Simulation summary

- PbSbO2Cl [Cmcm, no. 63]: r2SCAN+rVV10 calculated density 7.10 g/cc, energy relative to competing phases -70 meV/atom, cohesive energy per atom 4.09 eV atom⁻¹; vs measured: density 7.02 g/cm³ (nadorite)
- GeAs2Te4 [R3m, no. 160]: vdW-DF3-opt2 calculated density 6.41 g/cc, energy relative to competing phases 67 meV/atom, DOS at EF 0.09 per eV per atom; vs measured: GeAs2Te4 (trigonal, R-3m): density 6.26 g/cm³ (X-ray density)
- K2GeO3 [Cmc2_1, no. 36]: DFT-r2SCAN calculated density 3.05 g/cc, energy relative to competing phases 15 meV/atom, cohesive energy per atom 4.27 eV atom⁻¹; vs measured: K2GeO3 (phase not stated): density 3.4 g/cm³ (294.65 K)
- RbZrVF7 [Cmcm, no. 63]: r2SCAN+U calculated density 3.95 g/cc, energy relative to competing phases 23 meV/atom
- Ta3Nb2VSi2 [C2, no. 5]: DFT-PBE average volume per atom 16.6 Å3/atom
- TaOF3 [Cmcm, no. 63]: DFT-PBE average volume per atom 15.6 Å3/atom
- RbLuMg3Se5 [R3m, no. 160]: G₀W₀@r2SCAN minimum direct band gap Eg (G0W0 on r2SCAN) 4.07 eV, r2SCAN-based G0W0 direct–fundamental gap difference 0.15 eV
- RbNi2N [Fd-3m, no. 227]: DFT-r2SCAN formation energy from the elements 0.05 eV atom⁻¹
- Gd3S5 [P1, no. 1]: DFT-PBE energy gain of the FM state over the most stable alternative spin configuration -2 meV per magnetic atom
- HgBr2 [Cmc2_1, no. 36]: r2SCAN+rVV10 magnetization M 0.00 μ_B/atom
- Li2CuN [Cmcm]: r2SCAN+rVV10 magnetization M 0.00 μ_B/atom
- In4SbAs3 [I-42m, no. 121]: r2SCAN+rVV10 magnetization M 0.00 μ_B/atom
- KLaVO4 [P2_1/m, no. 11]: r2SCAN+rVV10 (remark: the magnetic order is undecided) largest local moment 0.64 Bohr magnetons, magnetization 0.00 T, energy gain of the FM state over the most stable alternative spin configuration -1 meV per magnetic atom
- Mo3S4 [R-3], no spin: DFT-r2SCAN calculated density 5.11 g/cc, cohesive energy per atom 4.89 eV atom⁻¹, DOS at EF 0.58 per eV per atom; vs measured: Mo3S4 (R-3): density 5.2 g/cm³ (X-ray density from lattice parameters)
- BaRh2B2 [I4/mmm, no. 139]: DFT-PBE formation energy from the elements -0.49 eV atom⁻¹
- orthoferrite YbFeO3 [Pnma, no. 62]: r2SCAN+U calculated VBM–CBM gap 0.50 eV; vs measured: optical gap 2.1 eV (orthorhombic)